Computed values

crystal & system & method & remark & result \\
\hline
Si_Ga defect near the interface of Si3N4 with the polar faces of GaN & in the GaN, 3.3 Å away from interface 1 with Si3N4, gallium face (0001) & HISS & one site in one model; the same calculation in HSE06 missed its lab check & ε(+1/0) − E_VBM, GaN 3.86 eV; ε(0/-1) − E_VBM, GaN 4.05 eV \\
O vacancy with added N near the SiO2/GaN(1-100) interface & 0.7 angstroms inside the SiO2 (amorphous) from interface 1 & r2SCAN & one site in one model; includes a wider rearrangement of the stack; the same calculation in HSE06 missed its lab check & ε(0/-1) − E_VBM, GaN 1.11 eV \\
near-interface O vacancy in HfO2/GaN(0001) & 3.5 Å deep in a-HfO2 on N-face GaN (000-1), interface 2, 4 Hf neighbours & TASK & one site in one model; one charge is only metastable; the glass itself may hold the carrier; includes a wider rearrangement of the stack; a nearby site is lower; a lower state of another sort isn't counted; not converged with the cell's size; a lower structure may be missing; the same calculation in HSE06 missed its lab check & ε(+2/0) − E_VBM, GaN 3.63 eV \\
H interstitial near the interface of fully strained Al0.5Ga0.5N on GaN(0001) & 2.6 Å into the Al0.5Ga0.5N from interface 2, the N face, (000-1), of GaN against Al0.5Ga0.5N, bonded to 1 Ga + 1 N at charge +1, bonded to 1 Al + 2 Ga at charge -1 & TASK & one site in one model; the same calculation in HSE06 missed its lab check & ε(+1/-1) − E_VBM, GaN 2.25 eV \\
H-decorated V_Ga near the Al2O3/GaN(0001) interface & in the GaN, 0.8 Å away from interface 1 with Al2O3, gallium face (0001) & r2SCAN & one site in one model; the same calculation in HSE06 missed its lab check & ε(-1/-2) − E_VBM, GaN 1.26 eV \\
H interstitial near the Al2SiO5/GaN(0001) interface & 2.8 Å into amorphous Al2SiO5 from interface 2, N face (000-1) of GaN against Al2SiO5, bonded to 1 O at charge +1 and to 1 Al at charge -1 & HSE06 & one site in one model; a metastable level; its depth differs with its charge; this method missed its lab check & ε(0/-1) − E_VBM, GaN 0.81 eV; EC − Et (0/-1, GaN) 2.40 eV; Et − Ev (0/-1), a-Al2SiO5 1.72 eV; (0/-1) charge transition level below the CBM of amorphous Al2SiO5 3.99 eV \\
missing aluminum atom near the interface of Al0.25Ga0.75N coherently grown on GaN(0001) & 4.2 Å into Al0.25Ga0.75N from interface 1, Ga-face (0001) GaN against Al0.25Ga0.75N, site bonded to 4 N & HSE06 & one site in one model; this method missed its lab check & ε(0/-1) − E_VBM, GaN 1.44 eV; EC − Et (0/-1, GaN) 1.77 eV; ε(0/-1) − E_VBM, Al0.25Ga0.75N 1.62 eV; EC − Et (0/-1, Al0.25Ga0.75N) 2.10 eV; ε(-1/-2) − E_VBM, GaN 1.82 eV; EC − Et (-1/-2, GaN) 1.39 eV \\